Crystal & Space group & Case & Functional & Result \\
\hline
ordered Mo$_{0.5}$W$_{0.5}$Ge$_2$ & Cmmm, No. 65 & - & SCAN+rVV10 & density of states within about 0.2 eV of the Fermi level 0.160 states/eV per atom \\
MnRuAs$_4$ & P2/m, No. 10 & - & vdW-DF-cx & density of states within about 0.2 eV of the Fermi level 0.319 states/eV per atom; spin polarisation near the Fermi level -92.66 %; largest spin moment on one atom 1.071 μB \\
Re$_3$Se$_4$Te$_2$ & P$\bar{3}$m1, No. 164 & - & LDA & density of states within about 0.2 eV of the Fermi level 0.760 states/eV per atom \\
CoNiAl$_2$ & P4/mmm, No. 123 & - & LDA & density of states within about 0.2 eV of the Fermi level 0.573 states/eV per atom; mean Fermi velocity 3.662 10⁵ m/s \\
HfZrMn4 & F-43m & +1% uniaxial strain along [110] & TM & density of states within about 0.2 eV of the Fermi level 0.914 states/eV per atom; spin polarisation near the Fermi level 40.27 %; largest spin moment on one atom 1.129 μB \\
TiAgNiAl & F$\bar{4}$3m, No. 216 & in the TiRhNiAl lattice & BEEF-vdW & density of states within about 0.2 eV of the Fermi level 0.527 states/eV per atom; mean Fermi velocity 3.225 10⁵ m/s; largest spin moment on one atom 0.000 μB; Drude plasma energy (mean over directions) 3.289 eV; resistivity times mean free path, ρλ (mean over directions) 15.86 10⁻¹⁶ Ω m² \\
IrNi$_5$ & Cmmm, No. 65 & biaxially strained by -1.5% in the (010) plane & r2SCAN+rVV10 & density of states within about 0.2 eV of the Fermi level 1.120 states/eV per atom; spin polarisation near the Fermi level -67.55 %; largest spin moment on one atom 0.850 μB \\
MoSi2-type Au$_2$Al & - & biaxially strained by +0.5% in the (001) plane & SOGGA & density of states within about 0.2 eV of the Fermi level 0.242 states/eV per atom; mean Fermi velocity 11.37 10⁵ m/s; energy relative to the unstrained cell 0.417 meV/atom; mean in-plane stress, positive in tension 0.810 GPa \\
NiTe & R$\bar{3}$m, No. 166 & ε = +2% along [1$\bar{1}$00], all other strain components zero & rVV10 & density of states within about 0.2 eV of the Fermi level 0.771 states/eV per atom; mean Fermi velocity 4.485 10⁵ m/s; energy relative to the unstrained cell 2.413 meV/atom; uniaxial stress, positive in tension 1.611 GPa \\
gamma-TiCu & P4/nmm & +4.5% shear strain between [100] and [001] & r2SCAN & density of states within about 0.2 eV of the Fermi level 0.569 states/eV per atom; mean Fermi velocity 3.867 10⁵ m/s; energy relative to the unstrained cell 8.014 meV/atom; shear stress 3.999 GPa \\
SrCu4Ag & F-43m & - & BLYP & density of states within about 0.2 eV of the Fermi level 0.514 states/eV per atom \\
MoP$_2$ & Cmc2$_1$, No. 36 & biaxially strained by -2% in the (100) plane & PBEsol & density of states within about 0.2 eV of the Fermi level 0.180 states/eV per atom; energy relative to the unstrained cell 15.77 meV/atom; mean in-plane stress, positive in tension -8.917 GPa \\
BiSbAs$_2$ & R3m, No. 160 & +0.5% [1$\bar{1}$00] uniaxial strain & optPBE-vdW & density of states within about 0.2 eV of the Fermi level 0.163 states/eV per atom; mean Fermi velocity 4.701 10⁵ m/s; energy relative to the unstrained cell 0.129 meV/atom; uniaxial stress, positive in tension 0.288 GPa \\
HfCu$_4$Au & F$\bar{4}$3m, No. 216 & - & r2SCAN & density of states within about 0.2 eV of the Fermi level 0.492 states/eV per atom; Drude plasma energy (mean over directions) 4.523 eV; resistivity times mean free path, ρλ (mean over directions) 10.89 10⁻¹⁶ Ω m² \\
Zr$_2$AgAuZn$_2$ & P$\bar{6}$m2, No. 187 & pressure: 5 GPa & PBEsol & density of states within about 0.2 eV of the Fermi level 0.501 states/eV per atom \\
In$_2$Ga$_2$NSb$_3$ & P3m1, No. 156 & - & HSE06 & density of states within about 0.2 eV of the Fermi level 0.113 states/eV per atom \\